Within r2SCAN+rVV10, K2PrInI6 (R3) (remark: 4f levels left out) is found to have an E_hull of 72 meV per atom, a density of 3.89 g/cm3 and a formation energy with SOC of -1.378 eV atom⁻¹.
Within r²SCAN, Tm2OS2 (P21/c) is found to have a ΔEf of -2.99 eV atom⁻¹.